First-principles data

Compound	Symmetry	Case	Functional	Remark	Energy relative to the P63mc (form 1) structure [meV/atom]
4H-ZnS	-	initially P63mc, polymorph 2	GGA-PBE	doubtful: it includes the strain energy of another functional's geometry	0.59
wurtzite SiC	-	starting prototype: wurtzite	r2SCAN meta-GGA	-	4.15
HfC	P63/mmc, #194	-	WC	doubtful: it includes the strain energy of another functional's geometry	-288.4
wurtzite HgS	-	starting prototype: wurtzite	r2SCAN+D3(BJ)	-	0.53
ZnTe	P63mc, #186	initially P63mc, polymorph 2	RPBE	doubtful: it includes the strain energy of another functional's geometry	0.12